First-principles data

Q: What does r2SCAN+SOC give for A15 Nb$_{3}$Ir (remark: doubtful: the average over energy may be far from the value at the Fermi level itself, and can even change the other way)?
A: The density of states N(E) averaged over approximately E$_{F}$ ± 0.4 eV is 0.670 states/eV per atom.

Q: What does vdW-DF-C09 give for As replacing Si (AsSi) in hexagonal YSi$_{2}$ (doped with 12.5% arsenic)?
A: The density of states N(E) averaged over approximately E$_{F}$ ± 0.4 eV is 0.490 states/eV per atom.

Task: estimate the BLYP result for the neutral Sb self-interstitial ($\mathrm{Sb_{i}}$) in calcium copper manganese antimonide (Ca$_{3}$Cu$_{2}$Mn$_{2}$Sb$_{4}$) (P-3m1) (cell size N$_{atoms}$ = 33).
Answer: density of states N(E) averaged over approximately E$_{F}$ ± 0.4 eV 0.356 states/eV per atom, DOS spin polarization near E$_{F}$ 7.98 %, total spin moment per cell 1.23 μB and largest on-site spin moment 3.492 μB

Task: estimate the DFT-r2SCAN result for a neutral vacant Cu site (VCu) in lithium copper arsenide (Li$_{2}$CuAs) (P-3m1) (cell size N$_{atoms}$ = 32).
Answer: density of states N(E) averaged over approximately E$_{F}$ ± 0.4 eV 0.103 states/eV per atom

Q: What does HISS give for niobium carbide (NbC) (P6$_{3}$/mmc)?
A: The density of states N(E) averaged over approximately E$_{F}$ ± 0.4 eV is 0.307 states/eV per atom.

Task: estimate the DFT-HSE06 result for neutral C in an interstitial position ($\mathrm{C_{i}}$) in intermetallic TaV$_{2}$W$_{3}$ (P4/mmm) (cell size N$_{atoms}$ = 24).
Answer: density of states N(E) averaged over approximately E$_{F}$ ± 0.4 eV 0.555 states/eV per atom

Q: What does DFT-r2SCAN give for intermetallic PdCu$_{5}$Zn$_{6}$ (Cmmm)?
A: The density of states N(E) averaged over approximately E$_{F}$ ± 0.4 eV is 0.274 states/eV per atom.

Task: estimate the DFT-PBEsol result for Mn substituting for Fe in Sc2Fe3Ir (P63/mmc) (1 in 18) (remark: doubtful).
Answer: density of states N(E) averaged over approximately E$_{F}$ ± 0.4 eV 0.962 states/eV per atom, total spin moment per cell 0.100 μB and largest on-site spin moment 1.451 μB

Task: estimate the DFT-r2SCAN result for strontium lanthanum titanium oxide (SrLaTi$_{2}$O$_{6}$) (P4/mmm).
Answer: density of states N(E) averaged over approximately E$_{F}$ ± 0.4 eV 0.273 states/eV per atom

Task: estimate the optB86b-vdW result for RuInPb (Imma).
Answer: density of states N(E) averaged over approximately E$_{F}$ ± 0.4 eV 0.715 states/eV per atom

Q: What does DFT-PBEsol give for intermetallic Co$_{7}$Cu$_{3}$ (Amm2)?
A: The density of states N(E) averaged over approximately E$_{F}$ ± 0.4 eV is 0.953 states/eV per atom, the DOS spin polarization near E$_{F}$ is -58.50 % and the largest on-site spin moment is 1.580 μB.

Task: estimate the DFT-r2SCAN result for Sr5Ga2Sb (Fmmm).
Answer: density of states N(E) averaged over approximately E$_{F}$ ± 0.4 eV 0.806 states/eV per atom